Simulation summary

H₂O₂/AlN(10-10) adsorption system with a bare substrate, coverage 1.08 per nm², reacted: split into O2 (on Al) and 2 × H (on N), 2 O-H bonds opened | ωB97M-V//r2SCAN+rVV10 (remark: not checked against measurements; other products may be lower) | reactive adsorption energy E_ads vs. gas-phase adsorbate (more negative = stronger binding): -4.32 eV
dissociation of adsorbed MoO(CH₂CHCHCH₂) into adsorbed Mo(CH₂CHCHCH₂) and O on Mo(110) | RPBE//rev-vdW-DF2 (remark: this method puts whole depositions too far uphill; close to its periodic image, so may depend on the cell's size) | energy of reaction with all species adsorbed separately: -0.13 eV
clean TiN (100) facet, reaction [C6H6N]* + HfCl4 → Cl* + [C6H6N]HfCl3 at a full inhibitor layer of aniline (bound by aniline → C6H6N* + ½ H2; 4.5 per nm²), 1.78 nm² cell, gas at 10 Pa | transition-state theory on optB88-vdW//r2SCAN+rVV10 (remark: not checked against measurements; from a constrained structure, not a true saddle; in the adsorbed product the ligand only bridges to the surface; other bonds change too; the constraint may raise the top; with estimated vibrations) | log10 of the net rate per site in s⁻¹ at 150 °C, for this reaction in the absence of competing ones: -16.5 | log10 of the net rate per site in s⁻¹ at 250 °C, for this reaction in the absence of competing ones: -13.6 | log10 of the net rate per site in s⁻¹ at 350 °C, for this reaction in the absence of competing ones: -11.5
NbRuB (#51), r2SCAN structure, axes b < c < a | HSE06 + Boltzmann transport with a constant mean free path (remark: the same calculation in r2SCAN missed its lab check; so anisotropic that a polycrystal's value can lie far from the mean) | Hall carrier density at 295 K from the absolute value of the average Hall coefficient: 1.02 ×10²² cm⁻³ | 295 K Hall mobility per nm of MFP: 3.86 cm²/(V s)
Rh(acac)(CO)2 adsorbed on Rh(111) precovered with 10.2 Si per nm², 1.57 nm² cell, acac: acetylacetonate | rev-vdW-DF2 (remark: this method missed its lab check on clean surfaces; it binds differently on the clean surface) | adsorption energy relative to that on the clean surface (positive = destabilized): 0.29 eV
β-Si₃N₄, (Si_N–Hᵢ) defect complex, charge -1, spin 1/2, on the N site with 3 Si at a mean 1.74 Å, about C1 symmetry | r2SCAN on HSE06 geometries (remark: this charge is never the stable one) | net spin magnetization summed over all H sites: 0.21 electrons | net spin magnetization summed over all N sites: 0.22 electrons | net spin magnetization summed over all Si sites: 0.57 electrons
theta-Al2O3 (C2/m), vacancy of O, charge -1, spin 1/2, on the O site with 3 Al at a mean 1.79 Å, about Cs symmetry, nucleus: Al with 3 O at 1.81 to 1.88 Å and 1 Al at 2.46 Å, 3.04 Å from the atom with the most spin, mean of 2 alike | HSE06 (remark: the isotropic part lacks core polarization) | isotropic hyperfine parameter a for ²⁷Al: 164 MHz | axial hyperfine coupling constant b of ²⁷Al with A∥ = a + 2b: 23.3 MHz
cluster of 6 Pt atoms on the bare MgO(100) surface, lowest form found, unreacted with the surface | PBEsol (remark: the same calculation in r2SCAN+rVV10 missed its lab check; the program warned about an electronic state) | average energy per atom needed to remove all atoms of the cluster from the surface to vacuum as free atoms: 4.47 eV
O2 on Se's site in free-standing monolayer PdSe2 (pentagonal) | r2SCAN+rVV10 + SOC (remark: the same atoms are lower as another defect; such values missed their lab check) | donor level (0/1+) above Ev: -0.60 eV | donor level (0/1+) below Ec: 2.21 eV | ε(+1/0) − E_vac: -6.21 eV
free-standing defect-free H-phase MoS₂ monolayer with one Ni adatom, at 4% biaxial tensile strain, at the transition state for passing through | r2SCAN+rVV10 | distance of the atom from the monolayer mid-plane: 0.00 angstrom | Bader charge on the Ni atom: 0.23 e | Hirshfeld atomic spin moment, Ni: 0.00 μB | total magnetic moment: 0 μB | shortest Ni-Mo distance: 2.25 angstrom | shortest Ni-S distance: 2.44 angstrom
(001)-oriented polar orthorhombic Hf₀.₅Zr₀.₅O₂ (space group Pca2_1) between short-circuited titanium-terminated TiN(111) electrodes, 6 cation planes thick, ordered alloy, rock-salt TiN strained to fit the film, abrupt single-domain model, polarization counted from cubic fluorite | TASK on r2SCAN+rVV10 geometries (remark: the same calculation in r2SCAN+rVV10 missed its lab check; the film is so thin that its interfaces distort its middle; includes any change in the interface's bonding) | n-type SBH difference between polarization states (away from minus toward the electrode): 0.42 eV
reduced-density amorphous InGaZnO₄ (ρ = 5.53 g cm⁻³), In atom (neighbours O at 2.08, 2.10 and 2.24 Å; H at 1.68 Å; nearest metal In at 3.37 Å; 1.68 Å from the defect) at an O vacancy holding one H (charge 0; as H on metal; the missing O was bonded to 2 In and 1 Zn; nearest metals In at 1.9 Å, In at 2.3 Å, Zn at 2.4 Å, In at 3.2 Å and Zn at 3.3 Å) | r²SCAN (remark: not checked against measurements; a learned potential made the glass; this method's Ga and In couplings were 30 to 70% too small in two measured radicals; the isotropic part lacks core polarization; this form is never the stable one in HSE06) | Fermi contact term for ¹¹⁵In: -176 MHz | smallest-magnitude principal value of the ¹¹⁵In hyperfine tensor: -164 MHz | ¹¹⁵In hyperfine coupling tensor principal component (intermediate in magnitude): -180 MHz | largest-magnitude eigenvalue of the In-115 hyperfine matrix: -185 MHz
amorphous SiO₂ with 4.1 OH/nm², FC6H4NH2 adsorbed, 1.45 nm² cell | transition-state theory on ωB97M-V//r2SCAN+rVV10 (remark: not checked against measurements; one patch of a glass that a learned potential made; the slab has a lower form) | Arrhenius activation energy for molecular desorption (250 °C): 1.06 eV | base-10 logarithm of the rate constant for desorption of the intact molecule in s⁻¹ at 150 °C: 5.7 | base-10 logarithm of the rate constant for desorption of the intact molecule in s⁻¹ at 250 °C: 8.1 | base-10 logarithm of the rate constant for desorption of the intact molecule in s⁻¹ at 350 °C: 9.8 | base-10 logarithm of the rate constant for desorption of the intact molecule in s⁻¹ at 450 °C: 10.9
Si, (C_Si–Cuᵢ) defect complex, net spin 1 μB at charge 0 and 0 μB at charge -1, in a metastable form at charge 0 | DD-r2SCAN (remark: one charge is never the lowest (negative U); the pair isn't bound at some charges; such values missed their lab check) | energy released on relaxing charge state 0 from the equilibrium geometry of charge state -1 to its own: 0.38 eV | energy released on relaxing charge state -1 from the equilibrium geometry of charge state 0 to its own: 0.34 eV
reaction Ta(N(CH3)2)2(NH2)* → Ta(N(CH3)2)2* + NH2* on N-terminated ε-TaN(10-11) | harmonic transition-state theory on RPBE//rev-vdW-DF2 | log10(k1/s⁻¹), forward step, T = 200 °C: 6.2 | log10(k1/s⁻¹), forward step, T = 300 °C: 7.4 | log10(k1/s⁻¹), forward step, T = 400 °C: 8.3 | log10 of the reverse rate coefficient in s⁻¹ per surface site at 300 °C, for unit coverages of the reacting species: 3.0
La–Ce co-doped polar o-phase ZrO₂ (Pca2_1) with La on 12.5% and Ce on 6.25% of cation sites, compensated by vacancies on 3.12% of O sites, stress-free, one quasi-random Zr26La4Ce2O62 cell, single domain, axis 1 the long one and 3 along the polarization as counted from fluorite | r²SCAN (remark: not checked against measurements; the polar phase is strongly distorted) | piezoelectric modulus e33: -0.64 C/m2 | piezoelectric modulus e31: -0.75 C/m2 | piezoelectric modulus e32: -0.84 C/m2 | piezoelectric modulus e15: 0.15 C/m2 | piezoelectric modulus e24: 0.55 C/m2
SiC (polytype 4H, P63mc) with 7.6×10²⁰ cm⁻³ of N impurities at 1.56% occupancy of the Si sublattice, periodic array of neutral dopants, site beside 4 C (quasi-cubic), at the undoped r2SCAN lattice, site symmetry m, no spin-orbit coupling | TASK on r2SCAN geometries (remark: not checked against measurements; another form is close in energy, and other methods may prefer it) | computed mean energy of the second-lowest minority-spin impurity band in the gap (above the valence band edge): 2.09 eV | computed bottom of the second-lowest minority-spin impurity band in the gap (above the valence band edge): 1.85 eV | computed top of the second-lowest minority-spin impurity band in the gap (above the valence band edge): 2.20 eV | filling of the second-lowest minority-spin impurity band in the gap: 0.0 % | share on N of the second-lowest minority-spin impurity band in the gap: 28 % | percentage of the second-lowest-energy minority-spin dopant-induced gap band residing on atoms next to nitrogen: 32 %
the gas-phase dissociative ionization e⁻ + Ni(CO)3(PF3) → Ni(CO)2(PF3) + CO⁺ + 2 e⁻ | B2GP-PLYP-D3(BJ)//ωB97X-D3(BJ) (remark: not checked against measurements) | thermodynamic threshold energy at 0 K: 15.81 eV
W-terminated WC-type WC(0001) / fcc Ir(111) junction, listed from the bottom up, matched at 12:13 surface cells, strained by up to 1.5%, each crystal's close-packed rows turned from the last one's by 16° | PBEsol + Landauer transport (remark: the same calculation in r2SCAN missed its lab check on sharp joins of pure metals; an idealized interface) | RA: 4.89 fΩ m² | average electron reflection probability R from the lower WC side: 46.7 % | mean electron reflection probability for incidence from the upper Ir: 92.4 % | Landauer conductance per unit cross-sectional area: 0.1420 ×10¹⁵ S/m²
gas-phase dissociative electron attachment e⁻ + TiMe → Ti + CH3⁻ | PBE0-D3(BJ)//ωB97X-D3(BJ) (remark: not checked against measurements; a ground state's spin is unsure) | thermodynamic threshold energy at 0 K: 2.56 eV
ScAl₇N₈ (#8), Clᵢ, an ordered alloy | DD-RSH-CAM (remark: a lower state may be missing; not converged with the cell's size; the guest may have taken a host atom's site; this method missed its lab check) | triple donor level (2+/3+) above Ev: 1.41 eV | triple donor level (2+/3+) below Ec: 4.61 eV | transition level (0/2+) above Ev: 2.83 eV | transition level (0/2+) below Ec: 3.18 eV
(11-20) 180° domain wall in wurtzite GaN, the armchair inversion boundary, at +2% biaxial strain across the polar axis | r2SCAN+rVV10 (remark: not checked against measurements; small changes of the gap are unreliable) | computed bandgap (of a single domain, on the supercell's k-mesh): 2.12 eV | computed bandgap (with the walls, on the supercell's k-mesh): 2.09 eV | valence-band edge shift with respect to the single domain: 0.05 eV | change in conduction band minimum from the single-domain value: 0.02 eV
the gas-phase dissociation AlF3(C2H4) → AlF2(C2H4) + F | ωB97M-V//ωB97X-D3(BJ) (remark: not checked against measurements) | bond dissociation energy at 0 K: 6.24 eV
MoSi2, (5 4 -3) surface, C11b structure, unreconstructed, vicinal to (110) | LDA on rescaled PBEsol geometries (remark: not checked against measurements) | work function φ: 4.39 eV
amorphous oxide with a metal composition of In:Ga:Zn = 1:2:1, Ga atom (neighbours O at 1.83, 1.93 and 1.94 Å; nearest metal Ga at 2.95 Å; 1.74 Å from the defect) with the most spin in its sphere at an O vacancy (charge +1; the missing O was bonded to 3 Ga; nearest metals Ga at 1.7 Å, Ga at 1.9 Å, Ga at 2.6 Å, Ga at 3.4 Å and Zn at 3.4 Å) | LAK on r2SCAN geometries (remark: not checked against measurements; a learned potential made the glass; the isotropic part lacks core polarization; this form is never the stable one in HSE06) | ⁶⁹Ga Fermi-contact hyperfine constant: 1150 MHz | smallest-magnitude ⁶⁹Ga A-tensor principal value: 1093 MHz | ⁶⁹Ga hyperfine principal value (intermediate in magnitude): 1095 MHz | ⁶⁹Ga hyperfine coupling Azz (largest-magnitude principal value): 1261 MHz
amorphous Ga2O3, O atom (bonded to 3 Ga; 2.90 Å from the defect) at an O vacancy holding one H (charge -1; as H on metal; the missing O was bonded to 3 Ga; nearest metals Ga at 1.6 Å, Ga at 1.9 Å, Ga at 2.4 Å, Ga at 3.2 Å and Ga at 3.5 Å) | r²SCAN (remark: such values missed their lab check; a learned potential made the glass; metals trap two of the electrons, and in HSE06 such forms are almost never as stable as charge +1) | ¹⁷O C_Q: 3.80 MHz | electric-field-gradient (EFG) asymmetry η: 0.49
C54 TiSi₂, Hf_Ti | r²SCAN (remark: not checked against measurements) | defect relaxation volume: 6.5 Å³ | slope of the defect formation energy versus biaxial strain in the (001) plane (tensile positive): -97 meV/% | formation energy change per unit tensile strain under [100] uniaxial stress: -49 meV/%
the transition state of the gas-phase abstraction Rh(MeCp)(chd) + H → Rh(cyclo[C(CH2)CHCHCHCH])(chd) + H2, doublet path; chd: 1,3-cyclohexadiene | ωB97X-D3(BJ) | length of the C-H bond being cleaved: 1.29 angstrom | MBO of the breaking C–H bond: 0.57 | r_H–H (bond being formed): 1.00 angstrom | Mayer bond order of the forming H-H bond: 0.41
I-adsorbed Cu(110) (θ = 5.6 I/nm², initially adsorbate-free surface), reaction I(g) → I(surface), 0.72 nm² cell | rev-vdW-DF2//r2SCAN+rVV10 (remark: r2SCAN+rVV10 missed its lab check) | coverage-averaged reaction energy, 0 → this coverage: -3.04 eV
amorphous HfO₂ with 6.7 OH/nm², reaction O-H* + HfCp(NMe2)3 → O-Hf(C5H5)(NMe2)2* + HNMe2 (HfCp(NMe2)3 = (cyclopentadienyl)tris(dimethylamido)hafnium) at a full inhibitor layer of butanethiol (bound by BuSH + OH* → C4H9S* + H2O; 3.3 per nm²), 1.19 nm² cell, gas at 10 Pa | transition-state theory on rev-vdW-DF2//r2SCAN+rVV10 (remark: not checked against measurements; one patch of a glass that a learned potential made; with estimated vibrations) | log10 of the net rate per site in s⁻¹ at 150 °C, for this reaction in the absence of competing ones: -13.5 | log10 of the net rate per site in s⁻¹ at 250 °C, for this reaction in the absence of competing ones: -12.4 | log10 of the net rate per site in s⁻¹ at 350 °C, for this reaction in the absence of competing ones: -11.5
surface reaction AlH(CH₃)₂F* + TiF₃* → Al(CH₃)₂F* + TiHF₃* on the Al-terminated γ-TiAl(110) surface | harmonic transition-state theory on RPBE//rev-vdW-DF2 | log10 of the reverse rate coefficient in s⁻¹ per surface site at 300 °C, for unit coverages of the reacting species: 7.7
Al₂SiO₅ (amorphous), one triplet O2 molecule, at one cell's lowest site, centred 2.39 Å from the nearest atom of the undisturbed glass, closest contact O to O 2.55 Å, at rest | r2SCAN+rVV10 (remark: a learned potential made the glass; the search can miss sites where the gas takes an electron or reacts) | q_Bader(molecule): -0.09 e | spin moment on the molecule normalized to the free-molecule value: 0.97 | molecular bond length d: 1.226 angstrom | largest single-atom displacement of the glass network: 0.33 angstrom | strain energy of the glass network: 0.17 eV